Task: estimate the HSE06@PBE result for sinoite (Si$_{2}$N$_{2}$O) (+1.2% uniaxial deformation along [100]).
Answer: calculated band gap 6.49 eV